Task: estimate the EAM (force field) result for Ti3MoPt (space group Cmcm).
Answer: volume 16.8 Å3/atom

Task: estimate the Stillinger-Weber (force field) result for CdHgZn6Te8 (space group Cm).
Answer: volume 29.7 Å3/atom

Task: estimate the MACE-MPA-0 (machine-learned potential) result for IrRh2Ni5 (space group I4/mmm).
Answer: volume 12.4 Å3/atom

Q: What does r²SCAN give for ordered Pb2CdTe1.5Se1.5 (space group C2)?
A: The volume is 30.4 Å3/atom.

Task: estimate the r²SCAN result for Ti4CSb2 (space group I4/mmm).
Answer: volume 17.3 Å3/atom

Task: estimate the r2SCAN+D3(BJ) result for InSbSeTe2 (space group R-3m).
Answer: volume 30.2 Å3/atom

Q: What does GGA-PBEsol give for TlHgInCl6 (space group P312)?
A: The volume is 29.9 Å3/atom.

Q: What does EAM (force field) give for Mo2Pd10Cu3Ag (space group Amm2)?
A: The volume is 14.9 Å3/atom.